Simulation summary

WC predicts that RbIBr2 in P63/mmc has a formation energy from the elements of -1.10 eV per atom. DFT-PBEsol gives Cs₂ZnF₄ in I4/mmm a formation energy from the elements of -2.60 eV per atom. DFT (LDA) predicts that Zr₃W₃Ge₂Si in P6̄2m (remark: doubtful: it includes the strain energy of another functional's geometry) has a formation energy from the elements of -0.51 eV per atom. PET-OMat-S (machine-learned potential) gives VCo2Zn in Fm-3m a formation energy from the elements of -0.15 eV per atom. DFT-r2SCAN predicts that MgSc₂O in R3m has a formation energy from the elements of -1.56 eV per atom. DFT-r2SCAN gives InGa₄As₂P₃ in R3m a formation energy from the elements of -0.45 eV per atom. MS2 gives YCuSn in P63mc (remark: doubtful: it includes the strain energy of another functional's geometry) a formation energy from the elements of -0.70 eV per atom. DFT-PBEsol gives YPd₃Ga₄ in P4/mmm a formation energy from the elements of -0.63 eV per atom. vdW-DF predicts that IrCoSi₂ in Pmn2₁ (remark: doubtful: it includes the strain energy of another functional's geometry) has a formation energy from the elements of -0.39 eV per atom. DFT-HSE06 gives Sr₂Sn₃O₈ in C2/m a formation energy from the elements of -2.14 eV per atom. DFT-HSE06 predicts that TaAu₂ in P6₃/mmc has a formation energy from the elements of 0.15 eV per atom. DFT (LDA) predicts that CaMgTe₂ in R3̄m has a formation energy from the elements of -1.26 eV per atom. DFT-HSE06 predicts that ordered Ge₀.₁Si₀.₉ in Imm2 (remark: doubtful: it includes the strain energy of another functional's geometry) has a formation energy from the elements of 0.00 eV per atom. SevenNet-0 (machine-learned potential) gives LuScO₄ in Cm a formation energy from the elements of -2.90 eV per atom. DFT (LDA) predicts that MnNiPtAl in F4̄3m has a formation energy from the elements of -0.49 eV per atom. optB88-vdW predicts that Zr2Hf3Ir in R-3m has a formation energy from the elements of -0.39 eV per atom. PET-OMat-S+D3(BJ) (machine-learned potential) predicts that Ga2TeSH2 in P1 has a formation energy from the elements of -0.33 eV per atom. DFT-PBEsol predicts that Ni3Sn-type Ti₃In has a formation energy from the elements of -0.18 eV per atom. DFT-r2SCAN predicts that HfPtAg in I4mm has a formation energy from the elements of -0.71 eV per atom. MACE-MPA-0 (machine-learned potential) gives Ta₃ZrVN₅ in P3m1 a formation energy from the elements of -1.08 eV per atom. SevenNet-l3i5 (machine-learned potential) gives Cs₂RbNa₃As₂ in R3̄m a formation energy from the elements of -0.30 eV per atom. DFT-PBEsol gives Ru₃Co₂Al₅ in P2/m a formation energy from the elements of -0.62 eV per atom. DFT-r2SCAN predicts that Si₇C₅ in P31m has a formation energy from the elements of -0.08 eV per atom. DFT (LDA) gives Pt2LiB in P-3m1 a formation energy from the elements of -0.30 eV per atom. rVV10 predicts that Mo2Si in I4/mmm has a formation energy from the elements of -0.09 eV per atom. PET-OMat-S (machine-learned potential) gives InGa₃BSb₅ in R3m a formation energy from the elements of 0.10 eV per atom. PET-OMAD-S (machine-learned potential) gives WSi₂C₃ in P3m1 a formation energy from the elements of 0.12 eV per atom. DFT-HSE06 predicts that Ti₃Ir in Immm has a formation energy from the elements of -0.64 eV per atom. DFT-HSE06 predicts that TaIrCo in P6₃/mmc has a formation energy from the elements of -0.35 eV per atom. DFT-r2SCAN predicts that CsSnTeS₂ in P1 has a formation energy from the elements of -0.75 eV per atom. PET-OMAD-S (machine-learned potential) predicts that MgPd₂Cu in P4/mmm (remark: doubtful: it relaxed to a cell whose proportions differ from the given one's by over 8%) has a formation energy from the elements of -0.46 eV per atom. TM gives TiWSi₂ in Pmn2₁ a formation energy from the elements of -0.52 eV per atom.